DFT results

Calculations on CaVF7 [P21/m, monoclinic] with r2SCAN yield a bulk modulus K of 49 GPa. With r2SCAN, we obtain for Ca3Pd7P4 [C2/m, monoclinic] a nearest-neighbour Pd–P distance of 2.40 angstrom, a nearest-neighbour Ca–Pd distance of 2.92 angstrom and a nearest-neighbour Ca–P distance of 2.93 angstrom. With r2SCAN, we obtain for Sc2Zn6Sn3 [P-62m, hexagonal] a calculated bandgap energy of 0.00 eV. With r2SCAN, we obtain for Y2ZnGa5 [I4mm, tetragonal] a lightness in the CIE L*a*b* color space of 88, an a* (CIELAB colour) of -1, a b* of 0.00 and a C*_ab of 1. With r²SCAN+U, we obtain for Cs2AlPu3O12 [C2/m] a magnitude of m_s(O) with SOC of 0.09 Bohr magnetons. Calculations on ScNiZn4 [C2/m, monoclinic] with r2SCAN yield an interband imaginary permittivity ε″ at 3 eV of 15 and an interband imaginary permittivity ε″ at 5 eV of 6.2. Calculations on C8H12Cl4N4S2Zn [P-1, triclinic] with r²SCAN+rVV10 yield a convex hull distance ΔE_hull of 169 meV per atom, a cohesive energy of 4.28 eV atom⁻¹ and a ρ of 1.88 g/cc. Calculations on MgIn8Sn2 [C2/m, monoclinic] with r2SCAN yield a width of the hyperbolic region of 0.00 eV and an average interband ε₂ between 800 and 2500 nm of 76.